crystal, symmetry, method, density of electronic states g(E) within roughly 0.4 eV on either side of the Fermi level [states/eV per atom]
Hf5Co2Sb, Fmmm, r²SCAN, 0.913
V4C3Si, P63/mmc, optB88-vdW, 0.636